Q: What does r²SCAN give for Rb₂AuLiSe₂ (space group C2/m, no. 12)?
A: The mean Li-site bond distance (CN = 2) is 2.400 Å.